DFT results

A neutral lithium interstitial (Li<sub>i</sub>) in rhombohedral graphite (carbon) (R-3m, #166) ((0001)-oriented, in-plane biaxial strain of -0.75%, supercell size 32 atoms) was studied in DFT (LDA), where its calculated energy gap between occupied and unoccupied states equals 0.000 eV. A neutral Te-on-Na antisite in NaSbTe2 (R-3m) (28-atom cell) was studied in DFT-r2SCAN, where its calculated energy gap between occupied and unoccupied states equals 0.000 eV. Within DFT-PBE, a neutral vacant silicon site (Va<sub>Si</sub>) (next to 3 Si) in SnSi<sub>7</sub> (R3, #146) (32-atom simulation cell) is found to have a calculated energy gap between occupied and unoccupied states of 0.000 eV. A neutral vacant arsenic site (Va<sub>As</sub>) (site 3 of 3) in Al<sub>4</sub>As<sub>3</sub>Sb (P3m1, #156) (32-atom simulation cell) was studied in rSCAN, where its calculated energy gap between occupied and unoccupied states equals 0.000 eV. Within vdW-DF-cx, a neutral vacant carbon site (Va<sub>C</sub>) (site 2 of 2) in SnC (tin carbide) (P6<sub>3</sub>mc, #186) (32-atom simulation cell) is found to have a calculated energy gap between occupied and unoccupied states of 0.000 eV. Within WC, a neutral vacant zinc site (Va<sub>Zn</sub>) in Hg<sub>3</sub>ZnSe<sub>2</sub>Te<sub>2</sub> (P1, #1) (32-atom simulation cell) is found to have a calculated energy gap between occupied and unoccupied states of 0.000 eV. Within DFT-PBE, a neutral vacant tellurium site (Va<sub>Te</sub>) (next to 3 As) in Ge<sub>2</sub>As<sub>2</sub>Te<sub>5</sub> (P-3m1, #164) (36-atom simulation cell) (remark: doubtful: the moment doesn't fit the electron count, so bands are partly filled on this k-mesh) is found to have a calculated energy gap between occupied and unoccupied states of 0.000 eV. Within DFT-HSE06, N substituting for O (site 1 of 3) in Si2GeO6 (C2) (16.7% N) is found to have a calculated energy gap between occupied and unoccupied states of 2.891 eV, a total spin magnetic moment of the cell of 1 μB and a maximum local spin moment of 0.602 μB. Substitutional zinc on the silicon site (Zn<sub>Si</sub>) in LaAlSi (I4<sub>1</sub>md, #109) (1 in every 10 substituted) was studied in DFT-PBE (remark: doubtful), where its calculated energy gap between occupied and unoccupied states equals 0.000 eV. Substitutional antimony on the selenium site (Sb<sub>Se</sub>) (site 2 of 2) in MoSSe (P-6m2, #187) (1 in every 12 substituted) was studied in PBE+D3(BJ), where its calculated energy gap between occupied and unoccupied states equals 0.000 eV. Within DFT-HSE06, substitutional bismuth on the tin site (Bi<sub>Sn</sub>) in TiSn<sub>3</sub>S<sub>8</sub> (R-3m, #166) (1 in every 6 substituted) is found to have a calculated energy gap between occupied and unoccupied states of 0.000 eV. A neutral vacant tin site (Va<sub>Sn</sub>) (next to 1 Ge and 3 Si) in Sn<sub>2</sub>GeSi (P3m1, #156) ((0001)-oriented, in-plane biaxial strain of -0.75%, supercell size 36 atoms) was studied in DFT-PBEsol, where its calculated energy gap between occupied and unoccupied states equals 0.000 eV. Substitutional aluminum on the cadmium site (Al<sub>Cd</sub>) in CdHgZnTe<sub>3</sub> (P3m1, #156) (1 in every 4 substituted) was studied in optB88-vdW, where its calculated energy gap between occupied and unoccupied states equals 0.000 eV. Substitutional nitrogen on the oxygen site (N<sub>O</sub>) in SrCu<sub>2</sub>O<sub>2</sub> (I4<sub>1</sub>/amd, #141) (25% N substitution) was studied in PBEsol0, where its calculated energy gap between occupied and unoccupied states equals 1.447 eV, its total spin magnetic moment of the cell equals 0.999 μB and its maximum local spin moment equals 0.399 μB. A neutral zinc-on-arsenic antisite (Zn<sub>As</sub>) (next to 1 Cd and 6 Mg) in Mg<sub>4</sub>CdZnAs<sub>4</sub> (P1, #1) (30-atom simulation cell) was studied in DFT-PBEsol, where its calculated energy gap between occupied and unoccupied states equals 0.000 eV. Within DFT (LDA), CaGe<sub>2</sub> (calcium digermanide) (P-3m1, #164) is found to have a calculated energy gap between occupied and unoccupied states of 0.000 eV.